DFT results

crystal; system; functional; remark; formation energy at the electrode's Fermi level (against fcc Al and hcp Hf) [eV]
Al-for-Hf substitution in a monoclinic HfO2(010) stack with TiN(001) electrodes on both sides and 3.7 extra O per nm²; in monoclinic HfO2, 8.4 Å from the outermost electrode layer at interface 1, site with 7 O nearest neighbours, areal density 9.4×10¹³ cm⁻²; HSE06; "one site in one model; a hybrid's energy for a metal is a doubtful reference; not checked against measurements"; 2.62